TaRuCo (P6$_3$/mmc)
functional: v2-sregTM
theoretical band gap: 0.00 eV

Gd$_3$ScC (Pm$\bar{3}$m), in the Gd$_3$ScO lattice
functional: TM
theoretical band gap: 0.00 eV